Calculated properties

| Formula | System | Method | Remark | Si 2p3/2 XPS chemical shift referenced to the Si atom bonded to Si and 3 Cl in the free Si2Cl6 molecule [eV] |
|---|---|---|---|---|
| OH-terminated amorphous SiO2 (4.1 OH nm⁻²) | Si atom (in Cl4Si2; bonded to 3 Cl and Si) of the adsorbed product of the step O-H* + O-Si(SiCl3)Cl2* → (O)2Si(SiCl3)Cl* + HCl (earlier: Si2Cl6 binds at O-H and loses Cl as HCl; SiCl3 = trichlorosilyl), coverage = 0.69/nm2 | HSE06 ΔSCF on r2SCAN+rVV10 geometries | not checked against measurements; one small patch, and a learned potential made the glass; the surface is metastable, as it has a lower form; the product may have lower forms | -0.75 |